Computed values

polar orthorhombic (Pca21) Hf0.5Zr0.5O2 with Ba on 3.12% of the cation sites and compensating vacancies on 1.56% of the O sites, stress-free, one quasi-random Zr16Hf15BaO63 cell; r²SCAN+rVV10; unit-cell volume per cation site 33.83 Å3; mean polar shift of the anions from ideal fluorite positions 0.288 angstrom
H/Ge(110) at a coverage of one H on every top-layer Ge atom, etch step (*Ge)(*GeH)2GeH + HCl(g) → (*Ge)(*GeH)2GeCl + H2(g) (HCl replacing H), simulation box with 1.36 nm² in-plane area; transition-state theory on rev-vdW-DF2//r²SCAN+rVV10 (remark: r2SCAN+rVV10 missed its lab check on barriers); log10 of the reaction rate per free site in s⁻¹ from the gas phase at 1 Torr and 25 °C -13.9; log10 of the reaction rate per free site in s⁻¹ from the gas phase at 1 Torr and 250 °C -6.5; log10 of the reaction rate per free site in s⁻¹ from the gas phase at 1 Torr and 600 °C -2.4; log₁₀[k(25 °C)/s⁻¹] for reaction from the adsorbed complex -7.4; log₁₀[k(250 °C)/s⁻¹] for reaction from the adsorbed complex 1.0